Calculated properties

Task: estimate the r²SCAN on HSE06 geometries result for a Tc-on-Hf substitution in monoclinic HfO₂ (P2₁/c) (charge +1, spin 1, about C1 symmetry, nucleus: O with 1 Tc at 2.06 Å and 3 Hf at 2.17 to 2.28 Å, 2.06 Å from the atom with the most spin).
Answer: ¹⁷O NQCC -4.10 MHz and net spin within the atom's Voronoi cell 0.043 electrons

Q: What does r²SCAN on HSE06 geometries give for a nearest-neighbor H(i)–W(Hf) pair in ordered Hf0.5Zr0.5O2 (Pc) (polar orthorhombic phase, Hf and Zr in alternate (001) planes, charge -2, spin 1/2, about C1 symmetry, nucleus: O with 2 Zr at 2.11 to 2.26 Å, 1 Hf at 2.27 Å and 1 W at 2.29 Å, 2.29 Å from the atom with the most spin)?
A: The ¹⁷O NQCC is -1.72 MHz and the net spin within the atom's Voronoi cell is 0.024 electrons.